Within PBE, a (001)-oriented NiCoSi2 surface [P2_1] (13.4 Å film) is found to have a surface energy σ of 1.23 J/m^2.